Calculated properties

According to PW91, ScInO3 [R32, no. 155] (remark: doubtful: it includes the strain energy of another functional's geometry) has an E_f of -2.56 eV/atom.
At the MACE-MPA-0 (machine-learned potential) level, TiCoZn2 [Fm-3m, no. 225] shows an E_f of -0.12 eV/atom.
At the PBE+D3(BJ) level, ordered InSe0.625S0.375 [P3m1, no. 156] shows an E_f of -0.53 eV/atom.
At the DFT-LDA level, Zr3CN2 [C2/m, no. 12] (C2/m configuration, 50% heteroatomic pairs) (remark: doubtful: it includes the strain energy of another functional's geometry) shows an E_f of -1.79 eV/atom.